Calculated properties

LAK on r²SCAN geometries gives a Ga atom (bonded to 6 O; to 5 O without the defect; 3.49 Å from the defect) at interstitial H (charge -1; as a hydroxyl; nearest metals Ga at 2.4 Å, In at 2.7 Å, In at 2.8 Å, Ga at 3.0 Å and Ga at 3.1 Å) in amorphous In-Ga oxide (In:Ga = 1:1) (remark: such values missed their lab check; a learned potential made the glass; it may ionize in a larger cell; metals trap two of the electrons, and in HSE06 such forms are almost never as stable as charge +1) a NQCC C_Q for Ga-71 of -23.6 MHz.
HSE06 on r²SCAN geometries predicts that a Ga atom (bonded to 4 O; 3.03 Å from the defect) at an O vacancy (charge +2; the missing O was bonded to 3 Ga; nearest metals Ga at 1.9 Å, Ga at 2.4 Å, Ga at 2.7 Å, Ga at 3.0 Å and Ga at 3.2 Å) in Ga₂O₃ with an amorphous structure (remark: such values missed their lab check; a learned potential made the glass) has a NQCC C_Q for Ga-71 of -16.7 MHz.
r2SCAN meta-GGA gives a Ga atom (bonded to 4 O and 1 H; to 4 O without the defect; 1.65 Å from the defect) at interstitial H (charge -1; as H on metal; nearest metals Ga at 1.6 Å, Ga at 1.6 Å, Ga at 2.9 Å, Ga at 3.0 Å and Ga at 3.3 Å) in amorphous ternary oxide containing gallium and zinc in a mole ratio of 5 to 1 (remark: such values missed their lab check; a learned potential made the glass; usually not the lowest form at this charge) a NQCC C_Q for Ga-71 of 19.0 MHz and a η (EFG) of 0.72.
r2SCAN meta-GGA predicts that a Ga atom (neighbours O at 1.81, 1.82 and 1.82 Å; H at 1.74 Å; nearest metal Ga at 3.03 Å; 1.74 Å from the defect) at an O vacancy holding one H (charge +1; as H on metal; the missing O was bonded to 2 Ga and 1 Zn; nearest metals Ga at 1.9 Å, Ga at 2.0 Å, Zn at 2.6 Å, Zn at 3.0 Å and Zn at 3.4 Å) in amorphous ternary oxide containing gallium and zinc in a mole ratio of 1 to 5 (remark: such values missed their lab check; a learned potential made the glass) has a NQCC C_Q for Ga-71 of 29.0 MHz and a η (EFG) of 0.51.
HSE06 on r²SCAN geometries gives a Ga atom (bonded to 5 O; 3.60 Å from the defect) at an O vacancy (charge +2; the missing O was bonded to 2 In and 1 Ga; nearest metals In at 1.6 Å, Ga at 2.6 Å, In at 2.6 Å, Ga at 3.1 Å and Ga at 3.6 Å) in amorphous ternary oxide containing indium and gallium in a mole ratio of 1 to 2 (remark: such values missed their lab check; a learned potential made the glass; includes a lasting rearrangement of the glass) a NQCC C_Q for Ga-71 of -12.0 MHz.
LAK on r²SCAN geometries predicts that a Ga atom (bonded to 4 O at 1.83 to 1.85 Å) in amorphous phase of In-Ga-Zn-O with 1:4:1 cation stoichiometry (defect-free, quenched sample 7) (remark: such values missed their lab check; a learned potential made the glass) has a NQCC C_Q for Ga-71 of 16.1 MHz.
HSE06 on r²SCAN geometries gives a Ga atom (neighbours O at 1.79, 1.82 and 1.86 Å; H at 1.68 Å; nearest metal Zn at 3.17 Å; 1.68 Å from the defect) at an O vacancy holding one H (charge +1; as H on metal; the missing O was bonded to 1 Ga and 2 Zn; nearest metals Ga at 1.8 Å, Zn at 1.9 Å, Zn at 2.4 Å, Zn at 3.3 Å and Zn at 3.4 Å) in amorphous ternary oxide containing gallium and zinc in a mole ratio of 1 to 2 (remark: such values missed their lab check; a learned potential made the glass) a NQCC C_Q for Ga-71 of -12.3 MHz and a η (EFG) of 0.89.
r2SCAN meta-GGA gives a Ga atom (bonded to 4 O; 2.52 Å from the defect) at an O vacancy (charge +2; the missing O was bonded to 2 Ga and 2 Zn; nearest metals Zn at 2.1 Å, Ga at 2.5 Å, Zn at 2.5 Å, Ga at 3.3 Å and Ga at 3.3 Å) in amorphous phase of In-Ga-Zn-O with 1:3:6 cation stoichiometry (remark: such values missed their lab check; a learned potential made the glass; includes a lasting rearrangement of the glass) a NQCC C_Q for Ga-71 of 27.6 MHz and a η (EFG) of 0.88.
LAK on r²SCAN geometries predicts that a Ga atom (bonded to 4 O; 3.71 Å from the defect) (the higher in coupling of 2 such) at interstitial H (charge +1; as a hydroxyl; nearest metals Ga at 2.5 Å, Ga at 2.6 Å, In at 2.8 Å, Ga at 2.8 Å and In at 2.9 Å) in amorphous ternary oxide containing indium and gallium in a mole ratio of 1 to 5 (remark: such values missed their lab check; a learned potential made the glass) has a NQCC C_Q for Ga-71 of 7.8 MHz.
r2SCAN meta-GGA predicts that a Ga atom (with a share of the trapped electrons; neighbours O at 1.88, 1.89 and 1.92 Å; nearest metal Zn at 2.35 Å; 3.81 Å from the defect) at interstitial H (charge -1; as a hydroxyl; nearest metals Ga at 2.2 Å, Zn at 2.4 Å, Zn at 2.5 Å, Ga at 2.5 Å and Zn at 2.6 Å) in amorphous In-Ga-Zn oxide (In:Ga:Zn = 1:2:1) (remark: such values missed their lab check; a learned potential made the glass; metals trap two of the electrons, and in HSE06 such forms are almost never as stable as charge +1; includes a lasting rearrangement of the glass) has a NQCC C_Q for Ga-71 of -20.6 MHz and a η (EFG) of 0.48.
LAK on r²SCAN geometries gives a Ga atom (bonded to 4 O; 4.00 Å from the defect) at an O vacancy with one H 2.4 Å away (charge -1; as H on metal; the missing O was bonded to 1 Ga and 2 Zn; the metals nearest to the vacant site are Ga at 1.4 Å, Zn at 1.6 Å, Zn at 1.7 Å, Ga at 3.3 Å and Ga at 3.4 Å) in amorphous Ga-Zn oxide (Ga:Zn = 1:1) (remark: such values missed their lab check; a learned potential made the glass; metals trap two of the electrons) a NQCC C_Q for Ga-71 of -13.0 MHz.
LAK on r²SCAN geometries predicts that a Ga atom (bonded to 5 O at 1.89 to 2.02 Å) in amorphous phase of In-Ga-Zn-O with 2:1:1 cation stoichiometry (defect-free, quenched sample 8) (remark: such values missed their lab check; a learned potential made the glass) has a NQCC C_Q for Ga-71 of 16.8 MHz.
LAK on r²SCAN geometries gives a Ga atom (bonded to 6 O; 3.31 Å from the defect) at interstitial H (charge -1; as H on metal; nearest metals Ga at 1.5 Å, Ga at 2.4 Å, Ga at 2.8 Å, Ga at 3.1 Å and Ga at 3.3 Å) in amorphous phase of In-Ga-Zn-O with 2:3:1 cation stoichiometry (remark: such values missed their lab check; a learned potential made the glass; usually not the lowest form at this charge; includes a lasting rearrangement of the glass) a NQCC C_Q for Ga-71 of -13.2 MHz.
LAK on r²SCAN geometries gives a Ga atom (neighbours O at 1.84, 1.87 and 1.87 Å; H at 1.56 Å; nearest metal Zn at 3.08 Å; 1.56 Å from the defect) at an O vacancy holding one H (charge +1; as H on metal; the missing O was bonded to 2 Ga and 1 Zn; nearest metals Ga at 1.8 Å, Zn at 2.1 Å, Ga at 2.7 Å, Ga at 3.6 Å and Ga at 3.6 Å) in amorphous Ga-Zn oxide (Ga:Zn = 2:1) (remark: such values missed their lab check; a learned potential made the glass) a NQCC C_Q for Ga-71 of -19.3 MHz and a η (EFG) of 0.26.
HSE06 on r²SCAN geometries predicts that a Ga atom (bonded to 4 O; 3.65 Å from the defect) at interstitial H (charge +1; as a hydroxyl; nearest metals Ga at 2.4 Å, Zn at 2.7 Å, In at 2.7 Å, Ga at 2.8 Å and In at 3.2 Å) in amorphous phase of In-Ga-Zn-O with 3:2:1 cation stoichiometry (remark: such values missed their lab check; a learned potential made the glass) has a NQCC C_Q for Ga-71 of 13.1 MHz.
r2SCAN meta-GGA predicts that a Ga atom (bonded to 4 O; 4.00 Å from the defect) at interstitial H (charge -1; as H on metal; nearest metals Zn at 1.6 Å, Zn at 1.8 Å, Zn at 3.0 Å, Zn at 3.6 Å and Ga at 3.7 Å) in amorphous phase of In-Ga-Zn-O with 3:1:2 cation stoichiometry (remark: such values missed their lab check; a learned potential made the glass; usually not the lowest form at this charge; includes a lasting rearrangement of the glass) has a NQCC C_Q for Ga-71 of -14.7 MHz and a η (EFG) of 0.79.
HSE06 on r²SCAN geometries gives a Ga atom (with a share of the trapped electrons; neighbours O at 1.92, 1.93 and 1.97 Å; nearest metal Zn at 2.63 Å; 1.55 Å from the defect) at an O vacancy holding one H (charge -1; as H on metal; the missing O was bonded to 1 In, 2 Ga and 1 Zn; nearest metals Ga at 1.5 Å, Zn at 1.7 Å, In at 2.4 Å, Ga at 2.5 Å and Ga at 2.9 Å) in InGaZnO₄ with an amorphous structure (remark: such values missed their lab check; a learned potential made the glass; it may ionize in a larger cell; metals trap two of the electrons, and in HSE06 such forms are almost never as stable as charge +1) a NQCC C_Q for Ga-71 of 22.5 MHz and a η (EFG) of 0.80.
r2SCAN meta-GGA gives a Ga atom (bonded to 5 O; 3.02 Å from the defect) at an O vacancy (charge +2; the missing O was bonded to 2 In and 1 Zn; nearest metals Zn at 2.2 Å, In at 2.3 Å, In at 2.9 Å, Ga at 3.0 Å and In at 3.6 Å) in amorphous phase of In-Ga-Zn-O with 10:1:1 cation stoichiometry (remark: such values missed their lab check; a learned potential made the glass) a NQCC C_Q for Ga-71 of -9.6 MHz and a η (EFG) of 0.25.
HSE06 on r²SCAN geometries predicts that a Ga atom (bonded to 4 O; 3.93 Å from the defect) at an O vacancy holding two H (charge +2; as one H on metal and a hydroxyl; the missing O was bonded to 1 In and 2 Ga; nearest metals Ga at 1.8 Å, Ga at 2.0 Å, In at 2.6 Å, In at 3.3 Å and In at 3.3 Å) in amorphous In-Ga oxide (In:Ga = 2:1) (remark: such values missed their lab check; a learned potential made the glass; includes a lasting rearrangement of the glass) has a NQCC C_Q for Ga-71 of 28.5 MHz.
r2SCAN meta-GGA gives a Ga atom (bonded to 4 O; 3.44 Å from the defect) at an O vacancy (charge +2; the missing O was bonded to 2 Ga and 1 Zn; nearest metals Ga at 2.0 Å, Zn at 2.2 Å, Ga at 2.2 Å, Ga at 2.9 Å and Ga at 2.9 Å) in amorphous In-Ga-Zn oxide (In:Ga:Zn = 1:3:2) (remark: such values missed their lab check; a learned potential made the glass) a NQCC C_Q for Ga-71 of 14.0 MHz and a η (EFG) of 0.77.
LAK on r²SCAN geometries predicts that a Ga atom (bonded to 5 O; to 6 O without the defect; 3.49 Å from the defect) at interstitial H (charge -1; as a hydroxyl; nearest metals In at 2.4 Å, In at 2.6 Å, In at 2.8 Å, In at 2.8 Å and In at 3.5 Å) in amorphous In-Ga oxide (In:Ga = 3:1) (remark: such values missed their lab check; a learned potential made the glass; it may ionize in a larger cell; metals trap two of the electrons, and in HSE06 such forms are almost never as stable as charge +1; includes a lasting rearrangement of the glass) has a NQCC C_Q for Ga-71 of -21.5 MHz.
LAK on r²SCAN geometries gives a Ga atom (bonded to 4 O; 3.56 Å from the defect) at an O vacancy holding one H (charge +1; as H on metal; the missing O was bonded to 1 In, 1 Ga and 1 Zn; nearest metals Ga at 1.9 Å, Zn at 2.2 Å, Zn at 2.7 Å, In at 3.0 Å and Ga at 3.7 Å) in amorphous In-Ga-Zn oxide (In:Ga:Zn = 2:1:2) (remark: such values missed their lab check; a learned potential made the glass) a NQCC C_Q for Ga-71 of 16.0 MHz.
r2SCAN meta-GGA gives a Ga atom (bonded to 4 O; 3.43 Å from the defect) at interstitial H (charge -1; as a hydroxyl; nearest metals Zn at 2.4 Å, In at 2.5 Å, Zn at 2.7 Å, In at 2.8 Å and In at 3.0 Å) in amorphous phase of In-Ga-Zn-O with 4:1:1 cation stoichiometry (remark: such values missed their lab check; a learned potential made the glass; it may ionize in a larger cell; metals trap two of the electrons, and in HSE06 such forms are almost never as stable as charge +1) a NQCC C_Q for Ga-71 of 10.9 MHz and a η (EFG) of 0.60.
r2SCAN meta-GGA gives a Ga atom (with a share of the trapped electrons; neighbours O at 1.91, 1.91 and 2.01 Å; nearest metal In at 2.86 Å; 1.44 Å from the defect) at an O vacancy with one H 2.9 Å away (charge -1; as H on metal; the missing O was bonded to 2 In, 1 Ga and 1 Zn; the metals nearest to the vacant site are Ga at 1.4 Å, In at 2.0 Å, In at 2.2 Å, Zn at 2.4 Å and Ga at 3.2 Å) in amorphous In-Ga-Zn oxide (In:Ga:Zn = 3:1:1) (remark: such values missed their lab check; a learned potential made the glass; the structure isn't a minimum in HSE06; it may ionize in a larger cell; metals trap two of the electrons, and in HSE06 such forms are almost never as stable as charge +1) a NQCC C_Q for Ga-71 of -24.3 MHz and a η (EFG) of 0.70.